Calculated properties

La3AlO [Cmcm], (100) surface, 7.6 Å film by MS-PBEl → DOS near EF (about ±0.2 eV) 1.072 states/eV per atom
CsTl2NbTeSe3 [#8] by r²SCAN (remark: doubtful) → average electron effective mass 0.71 m₀